According to TASK on r²SCAN geometries, Mg-substituted BP (F-43m, B-site dopant fraction 3.12%, dopant concentration 1.3×10²¹ cm⁻³) (periodic neutral impurities, r2SCAN lattice of the undoped host, spin-orbit coupling neglected) (remark: not checked against measurements) has a change in VBM energy due to doping, with the host atom cores as reference of 0.332 eV, a VBM spectral weight of 74 %, a magnesium character of the valence band edge of 1.9 %, a ΔEC on doping (host-core aligned) of 0.108 eV, a remaining spectral weight at the bottom of the conduction band of 93 % and a Mg character of the CBM of 0.7 %.
At the DD-PBE0 on HSE06 geometries level, Na on Zn's site next to S on O's site in wurtzite ZnO in P63mc (charge 0, spin 1/2, about C3v symmetry, nucleus: O with 3 Zn at 1.91 to 1.94 Å and 1 Na at 2.13 Å, 3.44 Å from the atom with the most spin, mean of 3 alike) (remark: this charge is never the stable one) shows an isotropic hyperfine parameter a for ¹⁷O of -4.90 MHz, a uniaxial hyperfine constant b of the oxygen-17 nucleus (A∥ = a + 2b) of -6.62 MHz, a ¹⁷O quadrupole coupling constant of 3.72 MHz and a Voronoi spin population of the atom of 0.039 electrons.
According to PBE0-D3(BJ) on r²SCAN+rVV10 geometries, one CO2 molecule in amorphous GeSe2 (remark: not checked against measurements; a learned potential made the glass; in some cells counted from a lower form of the glass, or the top is approximate, as no saddle converged) has a median permeation activation energy EP (5 cells, maximum along the most favorable pathway through the glass, measured from the free gas) of 0.37 eV and a median diffusion barrier over 5 cells (highest point on the lowest-barrier path through the glass, relative to the lowest-energy site) of 0.78 eV.
According to LAK on r²SCAN geometries, an In atom (bonded to 5 O; 2.80 Å from the defect) at interstitial H (charge -1; as a hydroxyl; nearest metals In at 2.6 Å, In at 2.8 Å, In at 2.8 Å, In at 2.8 Å and In at 2.8 Å) in amorphous indium-zinc oxide (5:1 In:Zn) (remark: such values missed their lab check, which had only other elements; a learned potential made the glass; it may ionize in a larger cell; metals trap two of the electrons, and in HSE06 such forms are almost never as stable as charge +1; includes a lasting rearrangement of the glass) has a ¹¹⁵In nuclear quadrupole coupling constant (C_Q) of -246 MHz.
At the r2SCAN meta-GGA level, Sn on Hf's site next to Ta on Hf's site in monoclinic HfO2 in P21/c (charge -1, atom: Ta with 7 O at 1.90 to 2.19 Å, part of the defect) shows a Ta Bader charge q (ground state) of 2.87 e.
According to TASK, interstitial indium near the interface between amorphous HfO₂ and the underlying amorphous InGaZn₄O₇ (depth of 0.4 Å in amorphous HfO₂ from interface 1, 4 O neighbor(s) in charge state +3, 3 O neighbor(s) in charge state +1) (remark: one site in one model; one charge is only metastable; includes a wider rearrangement of the stack; the defect moves or rebonds away from this site; not converged with the cell's size; its depth differs with its charge; the same calculation in HSE06 missed its lab check) has a thermodynamic transition level ε(+3/+2) relative to the valence band maximum of amorphous InGaZn₄O₇ of 3.36 eV and a thermodynamic transition level ε(+3/+1) relative to the valence band maximum of amorphous InGaZn₄O₇ of 2.77 eV.
According to a collision-limit estimate on PBE0-D3(BJ) with Lindemann falloff, the gas-phase reaction CH2CCHNCH2 → CH2NCHCCH + H (remark: not checked against measurements) has a log10 of the upper-bound rate coefficient in s⁻¹ (300 °C, 100 Pa N₂ buffer gas) of -14.2.
At the ωB97M-V/C-PCM//B3LYP-D4 with no outer waters level, Mn(CH₂N₅)(H₂O)₅+ + CH₂N₅- = Mn(CH₂N₅)₂(H₂O)₄ + H₂O (aqueous) (ligand, in any protonation state: 5-aminotetrazolate) (remark: the same calculation in ωB97M-V/SMD missed its lab check) shows a log10 of the stability constant at 25 °C of 5.2.